Simulation summary

Ti (P63/mmc), He migration by the interstitial mechanism | r2SCAN (remark: not checked against measurements) | migration energy Em within the (001) plane excluding ZPE 0.35 eV | migration energy Em within the (001) plane including zero-point energy 0.29 eV